Task: estimate the r²SCAN result for the (010) surface of Cu2V2O7 in Fdd2 (15.2 Å film) (remark: not the ground state).
Answer: electron affinity 6.22 eV

Task: estimate the AM05 result for a (100) slab of Ga$_2$AlNP$_2$ in I$\bar{4}$m2 (3.6 Å thick layer).
Answer: electron affinity 3.87 eV

Q: What does BLYP give for a neutral Se antisite on the Si site (next to 2 Se and 2 Si) in a sheet of Si$_2$Se (calculated in a cell of 24 atoms) (remark: doubtful)?
A: The electron affinity is 4.42 eV.

Task: estimate the r²SCAN+SOC result for the (11-20) surface of CaHgBr2 in R-3m (8.3 Å film).
Answer: electron affinity 2.47 eV

Task: estimate the HSE06 result for a (11$\bar{2}$0) slab of SrPdTe in P$\bar{6}$m2 (9.2 Å thick layer).
Answer: electron affinity 2.86 eV

Q: What does HSE06 give for a (010) slab of MgCdZn$_3$Te$_5$ (around 9 Å in thickness, indices relative to the ordered structure's axes)?
A: The electron affinity is 3.07 eV.

Q: What does r²SCAN+rVV10 give for a (010) slab of Ag$_2$CrGaF$_8$ in Cmmm (7.6 Å thick layer)?
A: The electron affinity is 4.53 eV.

Task: estimate the HSE06 result for a (010) slab of SrTa$_2$O$_6$ in C2/m (3.9 Å thick layer).
Answer: electron affinity 3.15 eV

Q: What does r²SCAN give for the (010) surface of Ga4BNP4 in Cm (3.6 Å film)?
A: The electron affinity is 3.62 eV.

Q: What does HSE06 give for a (11$\bar{2}$0) slab of La$_2$FePdO$_6$ in R$\bar{3}$ (11.3 Å thick layer) (remark: not the ground state; doubtful)?
A: The electron affinity is 4.93 eV.

Q: What does LAK give for a (11$\bar{2}$0) slab of KNaGe$_2$As$_2$ in P3m1 (3.8 Å thick layer)?
A: The electron affinity is 2.21 eV.

Q: What does r²SCAN give for a (100) slab of MgS in P4$_2$/mnm (10.2 Å thick layer)?
A: The electron affinity is 2.76 eV.

Q: What does HSE12s give for a freestanding sheet of PtSe$_2$ in R$\bar{3}$m (2 layers thick)?
A: The electron affinity is 4.41 eV.

Q: What does WC give for the (001) surface of CsHg2InSe4 in I222 (13.8 Å film)?
A: The electron affinity is 3.80 eV.

Q: What does LDA+U give for a freestanding sheet of VOCl in Pmmn (1L)?
A: The electron affinity is 5.20 eV.

Q: What does rMS-RPBEl give for a (010) slab of Cs$_2$PbSbH in P2$_1$/m (9.3 Å thick layer)?
A: The electron affinity is 2.22 eV.

Q: What does HSE06 give for a (100) slab of TlHBr$_2$ in I4/mcm (11.0 Å thick layer)?
A: The electron affinity is 3.05 eV.

Task: estimate the r²SCAN result for a (100) slab of Cu$_2$CdSiS$_4$ in I$\bar{4}$2m (8.1 Å thick layer).
Answer: electron affinity 5.41 eV

Task: estimate the r²SCAN result for a (11$\bar{2}$0) slab of MgZnS$_2$ in P3m1 (9.7 Å thick layer).
Answer: electron affinity 2.97 eV

Task: estimate the r²SCAN+D3(BJ) result for a (100) slab of Na$_2$CN$_2$ in C2/m (7.1 Å thick layer).
Answer: electron affinity 1.40 eV

Task: estimate the GGA-PBEsol result for a (100) slab of ScCuSSe in C2/m (6.2 Å thick layer).
Answer: electron affinity 4.17 eV

Task: estimate the LAK result for a freestanding sheet of Pt$_4$S$_3$Se$_5$ (remark: doubtful).
Answer: electron affinity 4.10 eV

Task: estimate the r²SCAN+SOC result for a (111) slab of Ra$_2$Sn in Fm$\bar{3}$m (14.7 Å thick layer).
Answer: electron affinity 1.89 eV

Q: What does HISS+SOC give for a (10$\bar{1}$0) slab of Na$_3$Ba$_3$As$_2$Bi in P$\bar{6}$2m (21.2 Å thick layer)?
A: The electron affinity is 1.49 eV.

Q: What does r²SCAN give for a (100) slab of Ba$_2$CdP$_2$ in Cmc2$_1$ (4.4 Å thick layer)?
A: The electron affinity is 1.13 eV.

Task: estimate the r²SCAN+D3(BJ) result for a freestanding sheet of HfSn$_4$S$_9$Se in Cm (2 layers thick).
Answer: electron affinity 5.58 eV

Task: estimate the WC result for a (010) slab of CsNa$_2$F$_3$ in Immm (11.4 Å thick layer).
Answer: electron affinity 1.01 eV

Q: What does EV93 give for a (100) slab of K$_2$PdS$_2$ in Pbam (13.6 Å thick layer)?
A: The electron affinity is 2.64 eV.

Task: estimate the HSE06 result for a (10$\bar{1}$0) slab of ScAl$_5$N$_6$ in P31m (9.6 Å thick layer).
Answer: electron affinity 2.49 eV

Task: estimate the GGA-PBEsol result for a (100) slab of KHSe$_3$ in P$\bar{1}$ (6.3 Å thick layer).
Answer: electron affinity 3.52 eV

Task: estimate the r²SCAN+D3(BJ) result for a (100) slab of K$_2$CaSn$_2$S$_4$ in C2/m (6.5 Å thick layer).
Answer: electron affinity 2.40 eV

Q: What does LDA give for a (11$\bar{2}$0) slab of RbBrF$_2$ in R$\bar{3}$m (9.1 Å thick layer)?
A: The electron affinity is 3.34 eV.